First-principles data

Calculations on adsorbed NiCl2 on Ni(111) with detailed balance with unit sticking on rev-vdW-DF2 (remark: this method missed its lab check on binding energies) yield a log10 of the desorption rate constant in s⁻¹ (200 °C) of -16.5, a log10 of the desorption rate constant in s⁻¹ (300 °C) of -10.7 and a log10 of the desorption rate constant in s⁻¹ (400 °C) of -6.7. Calculations on a C atom (in a molecule with no bond to the surface; bonded to O and Co; one of 6 alike) of intact adsorbed dicobalt hexacarbonyl tert-butylacetylene on a-SiO2 with OH coverage of 4.1 nm⁻² (coverage 0.69 per nm²) with HSE06 ΔSCF on r²SCAN+rVV10 geometries (remark: not checked against measurements; one small patch, and a learned potential made the glass; the surface is metastable, as it has a lower form; less sure, as electrons probably drifted into a level that the hole pulls down) yield a core-level C 1s binding-energy shift (relative to C bonded to O and Co in gaseous CCTBA, a mean over 6 such atoms) of -0.55 eV. With ωB97M-V/C-PCM//B3LYP-D4, we obtain for the aqueous cleavage of the Hf-O bond of Hf(OH)F2-OHf(OH)3 (a cluster model of HfO2) by HF2⁻ (3 further explicit waters, etchant at 1 mol/L, a path on which the metal first binds the new group) (remark: this method missed its lab check; includes the metal's uptake of water; the metal may hold too few waters; forms with a further bridge, which can be much lower, were left out) a Gibbs energy of the product complex relative to the separated reactants (25 °C) of -256.0 kJ/mol. Calculations on Pt at an interstitial site (Pt_i) in ferroelectric lithium metatantalate in R3c (in the growth that favours it most, with chemical potentials relative to the elements of 0 eV for Pt) with r²SCAN with HSE06 band edges (remark: a lower state may be missing; not checked against measurements) yield a formation energy with Fermi level at valence band top (charge +3) of -4.91 eV, a formation energy with Fermi level at valence band top (charge +1) of 1.82 eV, a formation energy with Fermi level at valence band top (charge 0) of 4.93 eV, a formation energy with Fermi level at valence band top (charge -1) of 9.71 eV and a formation energy with Fermi level at valence band top (charge -2) of 14.42 eV. With r²SCAN+rVV10, we obtain for Pca2₁ ZrO2 with 6.25% Mg on cation sites, compensated by vacancies on 3.12% of O sites (clamped to the polar phase's (001) plane at -2% biaxial strain, in its own lowest orientation, one quasi-random Zr30Mg2O62 cell) (remark: not checked against measurements) an energy relative to the monoclinic film of 2.7 meV per formula unit. With HSE06 hybrid DFT, we obtain for near-interfacial In_i defect in an a-HfO2/a-In3GaZn2O8 stack (5.3 Å into the amorphous HfO2 from interface 1, bonded to 6 O at charge +3, bonded to 1 Hf + 4 O at charge +1, Fermi level at the VBM of amorphous In3GaZn2O8, against tetragonal In) (remark: one site in one model; includes a wider rearrangement of the stack; the defect moves or rebonds away from this site; not converged with the cell's size; a hybrid's energy for a metal is a doubtful reference; not checked against measurements) a formation energy (charge +2) of -1.10 eV and a formation energy (charge +1) of 1.01 eV. With rev-vdW-DF2, we obtain for the reaction SiH3CH3* → SiH2CH3* + H* on Ni/Si-terminated NiSi(111) precovered with 1.9 (EtCp) per nm² (1.54 nm² cell) (remark: not checked against measurements) a reaction energy (each species adsorbed separately) of -1.21 eV. Calculations on the etch step (*Ge)2(*GeH)Ge(OH) + HF(g) → (*Ge)2GeF(OH) + *GeH2 (HF breaking the Ge-Ge dimer bond) on Ge(100)-(2×1), with one H on each dimer atom (1.28 nm² cell) with HSE06-D3(BJ)//r²SCAN+rVV10 with a ωB97M-V cluster correction (remark: not checked against measurements) yield an adsorption energy before reaction (negative if bound) of -0.60 eV and a reaction energy (from the separated reactants to the product) of -0.66 eV.